First-principles data

When Zr4CoAu (space group P4/mcc, tetragonal) is calculated with r²SCAN, the NN Zr–Co separation is 2.70 Å and the nearest-neighbour spacing d(Au–Au) is 2.76 Å.